r2SCAN predicts that the MgPtPdGe(110) surface [F-43m] (4.4 Å thin film) has a work function Φ of 4.0 eV.
HISS gives the (100) surface of Sc4CNO2 [I4/mmm] (6.7 Å film) a work function Φ of 1.9 eV.
vdW-DF-cx predicts that the Ir$_{5}$Pt(100) surface [Cmmm] (5.8 Å thin film) has a work function Φ of 5.4 eV.
HSE06 predicts that the TiW$_{2}$Mn(110) surface [F-43m] (4.3 Å thin film) has a work function Φ of 4.5 eV.
PBEsol predicts that the Ta$_{8}$Ir(110) surface [I4/mmm] (6.8 Å thin film) has a work function Φ of 4.9 eV.
HSE06 gives the Ti$_{5}$MoRu$_{4}$(101) surface [P4/mmm] (12.0 Å thin film) a work function Φ of 3.6 eV.
SOGGA predicts that the Ca$_{4}$LaSe$_{5}$(110) surface [I4/mmm] (8.9 Å thin film) has a work function Φ of 2.5 eV.
r2SCAN gives the (100) surface of SrNi2Si2N [I4/mmm] (3.8 Å film) a work function Φ of 3.7 eV.
PBEsol gives the Sn$_{4}$BiTe$_{5}$(110) surface [I4/m] (21.1 Å thin film) a work function Φ of 3.8 eV.
r2SCAN+rVV10 gives the Ni$_{2}$As(111) surface [Fm-3m] (9.3 Å thin film) a work function Φ of 4.9 eV.
PBEsol predicts that the NiAu$_{3}$(110) surface [P4/mmm] (8.2 Å thin film) has a work function Φ of 5.3 eV.
r2SCAN+D3(BJ) predicts that the Ti$_{3}$RhZn$_{2}$(110) surface [P4mm] (8.8 Å thin film) has a work function Φ of 4.5 eV.
HSE06 gives the CoPtCu(110) surface [I4mm] (11.3 Å thin film) a work function Φ of 4.8 eV.
PBEsol gives the (11-20) surface of Y4PdCu2Zn [R-3m] (7.3 Å film) a work function Φ of 3.4 eV.
BEEF-vdW predicts that a (100) film of Mo$_{2}$RuNi (film thickness ca. 8 Å, Miller indices {110} in the underlying tetragonal lattice, Cu substitution at the outermost Ni positions) has a work function Φ of 4.5 eV.
optB86b-vdW predicts that the Mg$_{3}$IrCu(100) surface [Cmcm] (8.9 Å thin film) has a work function Φ of 3.9 eV.
r2SCAN+D3(BJ)-ATM predicts that the Ti$_{3}$B$_{3}$N(001) surface [Cmcm] (4.5 Å thin film) has a work function Φ of 3.8 eV.
r2SCAN gives a (010) film of ordered CaGa$_{1.5}$Al$_{0.5}$ (approximately 9 Å thick, indexed in the ordered unit cell, with Ge on the outermost Al sites) a work function Φ of 3.7 eV.
PBEsol gives the SrMgAuAg(11-20) surface [R3m] (14.0 Å thin film) a work function Φ of 3.5 eV.
r2SCAN+rVV10 gives the MnBiO$_{4}$(010) surface [Cmmm] (6.7 Å thin film) a work function Φ of 6.5 eV.
PBEsol gives the TaRh(001) surface [Pmma] (4.8 Å thin film) a work function Φ of 4.9 eV.
HSE06 gives the (100) surface of LaSnSe [I4/mmm] (8.4 Å film) a work function Φ of 4.4 eV.
PBEsol gives the Ca$_{5}$Pb$_{3}$(10-11) surface [P6$_{3}$/mcm] (7.8 Å thin film) a work function Φ of 3.1 eV.
r2SCAN gives the Ta$_{3}$V$_{2}$C$_{5}$(110) surface [I4/mmm] (8.7 Å thin film) a work function Φ of 3.7 eV.